Calculated properties

crystal; space group; case; functional; result
IrSe2; P-3m1; (0001) surface; r²SCAN; WF 5.61 eV
NaLaSe2; C2/m; As on Se's site; r2SCAN+rVV10, against HSE06's band edges; "dopant acceptor ionisation energy from the valence-band edge 0.44 eV; trap depth of the deepest defect level, relative to the nearest band edge 0.44 eV"
Cs2ScCuP2; P-4m2; -; r2SCAN+rVV10; net spin moment 0.00 μ_B/atom
MoSi2-type FeAl2; I4/mmm, no. 139; -; r²SCAN; "largest atom-resolved magnetic moment 0.90 μ_B; volume magnetization μ0M 0.00 T; absolute DOS spin polarization at EF 0.00 %; energy by which FM order is favored over the best competing order -18 meV per magnetic atom"
CaCu3Zn2V2O12; Pn-3; -; r²SCAN; "density 5.52 g/cm^3; decomposition energy (negative if stable) 91 meV/atom; E_coh 4.77 eV/atom"
BaSiTeSe2(001) surface; Pnma, no. 62; -; r²SCAN; γ_surf 0.25 J/m²
Sc3HfSiO4(AsO4)3; P-4m2, no. 115; -; r²SCAN; E_form -2.70 eV/atom
Na10TaGaP6; P21/c; -; r²SCAN; "shear modulus 20 GPa; Young's modulus E 50 GPa"
BaHfZrOs3PdAl2; Pmmn, no. 59; -; PBEsol; V/N 19.3 Å³/atom
Cs2Mg2SiSe; Pmma; -; HSE06; computed E_gap 1.05 eV
CuTe; F-43m; -; r²SCAN; net spin moment 0.00 μ_B/atom
SrPtAl4; Pmma, no. 51; -; r²SCAN; E_form -0.62 eV/atom
Ti2CN(100) surface; I41/amd, no. 141; -; the study of adsorption in BEEF-vdW (on RPBE's structures); BEEF-vdW ensemble spread of the H* binding energy 0.11 eV
Ga4SnSb2Te(102) surface; I-42m, no. 121; -; r²SCAN; γ_surf 0.55 J/m²
Ca2HgN; Cmcm; -; r2SCAN+rVV10; E_form -0.86 eV/atom
LiZn2BO4; I-42m, no. 121; -; r²SCAN; "shear modulus 64 GPa; Young's modulus E 169 GPa"
Pr2ThS5; Pnma; (001) surface; the study of adsorption in HSE06+D4 (starting from r2SCAN+rVV10's structures); HSE06-D4 adsorption energy of CO -0.50 eV
NbFeAs4; Cm; -; r²SCAN; V/N 17.4 Å³/atom
Zn2Mo3O8(10-10) surface; P63mc, no. 186; -; r²SCAN; γ_surf 2.09 J/m²
Bi3O4I; Pna21, no. 33; -; r2SCAN+rVV10; bulk modulus B0 30 GPa
Ca3In4Ga2As6; C2/m, no. 12; -; r²SCAN; E_form -0.76 eV/atom
Ca5Y2O8; Immm, no. 71; -; r²SCAN; E_form -3.34 eV/atom
Rb2Mg2(SO4)3; P213; -; HSE06; computed E_gap 7.80 eV
Sc2Te2Se; C2/c, no. 15; -; r2SCAN+rVV10; net spin moment 0.00 μ_B/atom